Computed values

formula, space group, system, functional, remark, lowest phonon scattering resonance frequency (sharp or broad) from phase-shift analysis [THz]
3C-silicon carbide, F-43m, "vacancy on Si's site, defect charge of +2", r2SCAN + T-matrix, "not checked against measurements; the defect's scattering is probably a little low; a charged defect's resonance can depend on the cell's size; the change in the bonds probably reaches beyond the atoms calculated; rough, as its electronic state depends on the k-points; a lower structure may have been missed; this charge state may not be the stable one", 12